| Compound | Space group | Case | Functional | Remark | Result |
|---|---|---|---|---|---|
| TiVMoCo | #99 | (110) surface plane, 6.4 Å thick film | optB86b-vdW | - | work function Φ 4.6 eV |
| TiMnO4 | #119 | (100) surface plane, 5.6 Å thick film | vdW-DF-C09 | - | net magnetic moment μ 0.5 Bohr magnetons per atom |
| HfTiN2 | #194 | - | PET-OMAD-S (machine-learned potential) | - | volume per atom 10 Å^3/atom |
| Ca4AlSn3 | I4/mcm | (101) surface, 10.6 Å film | LDA | - | calculated minimum direct band gap 0.285 eV |
| Be12Pd | #139 | Ag_Pd, substitution level 1/4 | HISS | - | electronic DOS in a window of about ±0.4 eV centered on the Fermi energy 0.142 states/eV per atom |
| MgInAl | #129 | (100) surface plane, 10.8 Å thick film | SevenNet-0 (machine-learned potential) | - | surface energy γ 0.5 J m⁻² |
| CsAuSe3 | #15 | (110) surface plane, 11.0 Å thick film | TASK | - | CBM depth below vacuum 3.0 eV |
| Fe5Pt4Pd | #10 | (110) surface plane, 6.9 Å thick film | r²SCAN | - | surface energy γ 2.2 J m⁻² |
| NbTi2SnS8 | #5 | Zr_Ti (site 1 of 2), substitution level 1/8 | r²SCAN+D3(BJ) | - | lattice parameter a 11.50 Å; b-axis length 7.076 Å; lattice parameter c 6.126 Å; average of the 6 shortest interatomic distances from the doping site 2.547 Å; ΔV/V (per-atom volumes) 1.125 % |
| Ti3PdPt2Ge2Si | Amm2 | - | r²SCAN | - | average distance between Pt and its 4 nearest neighbours 2.486 Å |
| PtNi3Cu2Al4 | P3m1 | - | HSE | - | electronic DOS in a window of about ±0.2 eV centered on the Fermi energy 0.389 states/eV per atom |
| Mn5NiS8 | I-4m2 | Cu substituting for Mn (4-fold site), 1 in 10 | HSE | doubtful: it includes the strain energy of another functional's geometry | substitutional energy 0.3 eV |
| TiAu2Zn2 | #63 | (001) surface plane, 8.6 Å thick film | GGA-PBEsol | - | electronic DOS in a window of about ±0.2 eV centered on the Fermi energy 0.629 states/eV per atom |
| Cu2HgSiS2Se2 | Fmm2 | Fe substituting for Si, 1 in 4 | HSE | - | calculated maximum gap around the Fermi energy 0.776 eV; calculated gap between the highest occupied and lowest unoccupied levels 0.000 eV; net spin magnetic moment per cell 4 μB; largest local spin magnetic moment μ_spin 3.712 μB |
| HgZnS2 | - | thin (100)-oriented layer, ca. 10 Å thick, in the ordered crystal's own setting, outermost S sites occupied by Se | r²SCAN-L | - | CBM depth below vacuum 4.2 eV |
| La3BiO | #166 | S_O, substitution level 1/9 | LDA | - | electronic DOS in a window of about ±0.4 eV centered on the Fermi energy 1.000 states/eV per atom |